Crystal, System, Theory, Remark, Total-energy difference E − E(polar) [meV per 4-atom cell]
an SnS-type monolayer of GeSe, "at -1% biaxial strain, in a form that is relaxed from a start with the two planes slid opposite ways, and the metals close together between the chalcogens, on the polar form's lattice", r²SCAN+rVV10, "not checked against measurements; the gap closes away from the polar form, so it's sensitive to the k-mesh", -79.74
"monolayer PbSnSeTe in the SnS structure (Sn, Se above, Pb, Te below)", "in a form that is relaxed from a start with the two planes slid opposite ways, and the metals close together between the chalcogens, on the polar form's lattice", PBEsol, not checked against measurements, 268.93